Calculated properties

Q: What does r²SCAN+U give for CuNiF4 (space group Cmmm)?
A: The gap slope with pressure is -0.9 meV/GPa, the calculated gap slope with log volume is 0.12 eV, the calculated least direct gap slope with log volume is 0.11 eV, the log moment slope with log volume is 0.07 and the hydrostatic bulk modulus is 128 GPa.

Task: estimate the r2SCAN meta-GGA result for FeRhPt6 (space group P4/mmm).
Answer: unscreened plasma energy of free electrons 5.89 eV, least unscreened plasma energy over polarisations 5.84 eV, plasmonic quality −ε1/ε2 at 633 nm 0.47, sunlight absorbed by an opaque piece 26 %, daylight through a 10 nm film 13 % and width of hyperbolic range 0.00 eV

Q: What does r2SCAN meta-GGA give for Rb2Li3Cl5 (space group Immm, no. 71)?
A: The distance to the next valence band is 0.11 eV.

Q: What does r2SCAN meta-GGA give for Ba2MgZn7 (space group P-4m2, no. 115)?
A: The volume is 22.9 Å³ per atom.

Task: estimate the r²SCAN shifted to the HSE06 gap result for Cs2KNpF6 (space group R-3m).
Answer: calculated onset above band gap 1.53 eV, onset of direct absorption at 10 per μm 4.59 eV, direct absorption at 589 nm 0.00 per μm and efficiency of an ideal solar cell 0.5 μm thick by direct absorption 1.6 %

Task: estimate the r2SCAN meta-GGA result for Mn2HfSe4 (space group P4122, no. 91).
Answer: mean Bader charge (Mn) 1.18 e, mean Bader charge (Hf) 2.14 e and mean Bader charge (Se) -1.12 e

Q: What does r²SCAN+U give for YbMnF5 (space group C2/c, no. 15)?
A: The energy of formation is -3.59 eV per atom.

Task: estimate the r²SCAN+rVV10 result for KLuGeS3 (space group P21/m, no. 11).
Answer: field gradient Vzz (K) -1.62 ×10²¹ V/m², field gradient's asymmetry (K) 0.02, quadrupole coupling size (K) 2.37 MHz, highest NQR line (K) 1.18 MHz, field gradient Vzz (Lu) 1.91 ×10²¹ V/m² and field gradient's asymmetry (Lu) 0.78

Task: estimate the r²SCAN+rVV10 result for C3H8N10O (space group P-1, no. 2).
Answer: electron density of states mass 7.5 m_e, effective density of conduction states at 300 K 5.1e+20 per cm³, distance to the next conduction band 0.12 eV, hole mass 5.0 m_e, hole density of states mass 6.1 m_e and effective density of valence states at 300 K 3.8e+20 per cm³

Q: What does r2SCAN meta-GGA give for Mg3Cu8Ag (space group P3m1)?
A: The permittivity at 633 nm (ε1) is -15 and the permittivity at 633 nm (ε2) is 8.3.

Q: What does r2SCAN meta-GGA give for InSnF6 (space group Fm-3m, no. 225)?
A: The interband ε2 (3 eV) is 0.44 and the interband ε2 (5 eV) is 0.14.

Task: estimate the r2SCAN meta-GGA result for ScHf5Ir6 (space group Immm).
Answer: interband ε2 (0.5 eV) 36, interband ε2 (0.75 eV) 39, interband ε2 (1 eV) 30, interband ε2 (1.25 eV) 24, interband ε2 (1.5 eV) 22 and interband ε2 (2 eV) 23

Task: estimate the r2SCAN meta-GGA result for Ti2Rh3 (space group I4/mmm, no. 139).
Answer: reflectance (450 nm) 53 %, reflectance (550 nm) 51 %, reflectance (633 nm) 48 % and reflectance (650 nm) 48 %

Q: What does r2SCAN meta-GGA give for Hf3Ti2Ga3 (space group P63/mcm, no. 193)?
A: The field gradient Vzz (Hf) is -12.1 ×10²¹ V/m², the field gradient's asymmetry (Hf) is 0.44, the quadrupole coupling size (Hf) is 985 MHz, the highest NQR line (Hf) is 207 MHz, the field gradient Vzz (Ti) is -2.11 ×10²¹ V/m² and the field gradient's asymmetry (Ti) is 0.00.

Task: estimate the r²SCAN+rVV10 shifted to the HSE06 gap result for Cs6Br2Cl3F (space group C2/m, no. 12).
Answer: onset of direct absorption at 1 per μm 5.86 eV, calculated onset above band gap 0.06 eV, onset of direct absorption at 10 per μm 6.44 eV, direct absorption at 589 nm 0.00 per μm and efficiency of an ideal solar cell 0.5 μm thick by direct absorption 0.0 %

Task: estimate the r2SCAN meta-GGA result for Na3Mn2ThSe6 (space group C2/m, no. 12).
Answer: magnetisation 0.36 T and spin polarisation at Fermi level 100 %

Q: What does r²SCAN+rVV10 give for K2Tl12O7 (space group P-3, no. 147)?
A: The mean Bader basin volume (K) is 19.8 Å³, the mean Bader basin volume (Tl) is 28.6 Å³ and the mean Bader basin volume (O) is 13.5 Å³.

Q: What does r2SCAN meta-GGA give for Ta3V3Ir2 (space group Pmm2, no. 25)?
A: The volume is 15.3 Å³ per atom.

Q: What does r2SCAN meta-GGA give for Ti5MnIr6 (space group P2/m)?
A: The bulk modulus is 235 GPa.

Q: What does r²SCAN+U give for NiPt2O6 (space group P-31m, no. 162)?
A: The elastic constant (C11) is 320 GPa, the elastic constant (C12) is 147 GPa, the elastic constant (C13) is 121 GPa, the elastic constant (C33) is 174 GPa, the elastic constant (C44) is 78.9 GPa and the elastic constant (C15) is -24.6 GPa.

Q: What does r2SCAN meta-GGA give for RbLiZnCl4 (space group P21/m, no. 11)?
A: The r2SCAN gap without the coupling is 5.04 eV.

Task: estimate the r2SCAN meta-GGA result for La3Pd3Au2 (space group P-62m, no. 189).
Answer: unscreened plasma energy of free electrons 3.05 eV, least unscreened plasma energy over polarisations 2.71 eV, lowest plasmon 10.08 eV, sunlight absorbed by an opaque piece 47 %, daylight through a 10 nm film 39 % and width of hyperbolic range 0.00 eV

Task: estimate the r2SCAN meta-GGA result for Mn2Te3 (space group P63/mcm).
Answer: net moment 1.60 μB per atom

Task: estimate the r²SCAN+U result for Na9U3Si4O20F2 (space group P2/m, no. 10).
Answer: electron density of states mass 37 m_e, effective density of conduction states at 300 K 5.6e+21 per cm³, distance to the next conduction band of its spin 0.00 eV, distance to the conduction bottom of the other spin 0.00 eV, hole density of states mass 18 m_e and effective density of valence states at 300 K 1.9e+21 per cm³

Q: What does r2SCAN meta-GGA give for LaNi3Cu2 (space group P6/mmm, no. 191)?
A: The width of hyperbolic range is 0.00 eV and the mean interband ε2 from 800 to 2500 nm is 42.

Task: estimate the r²SCAN+rVV10 result for AgGaGe2Se6 (space group Cc).
Answer: band centre from the valence band top (filled shells, Ge 4s) -9.58 eV, electrons per atom (filled shells, Ge 4p) 2.3, electrons per atom (filled shells, Se 4p) 4.4 and band centre from the valence band top (filled shells, Se 4p) -2.50 eV

Task: estimate the HSE06 hybrid DFT result for CaCdBr4 (space group C2/m).
Answer: calculated least direct gap 4.24 eV, calculated band gap with spin-orbit coupling 4.12 eV and calculated least direct gap with spin-orbit coupling 4.12 eV

Q: What does r²SCAN+rVV10 give for HgC4N3H5Cl2 (space group P21/m, no. 11)?
A: The gap slope with pressure is 6.8 meV/GPa, the calculated gap slope with log volume is -0.11 eV, the calculated least direct gap slope with log volume is -0.11 eV and the hydrostatic bulk modulus is 16.8 GPa.

Task: estimate the HSE06 hybrid DFT result for Ba3AgSb2O9 (space group P-3m1, no. 164).
Answer: calculated band gap 0.00 eV

Task: estimate the r2SCAN meta-GGA result for TmZn12 (space group I4/mmm).
Answer: colour CIELAB (L*) 85, colour CIELAB (a*) -2, colour CIELAB (b*) -5 and colour CIELAB (C*) 5

Q: What does r²SCAN+rVV10 give for C7H18Br2N4OPdS (space group P-1)?
A: The mean electron mass is 11.00 electron masses.

Task: estimate the r2SCAN meta-GGA result for La2CoInSn (space group P4/mmm, no. 123).
Answer: electrons per atom (filled shells, La 5d) 2.2, band centre from the Fermi level (filled shells, La 5d) -2.25 eV, electrons per atom (filled shells, La 4f) 0.2, band centre from the Fermi level (filled shells, La 4f) -1.39 eV, electrons per atom (filled shells, Co 3d) 8.0 and band centre from the Fermi level (filled shells, Co 3d) -1.98 eV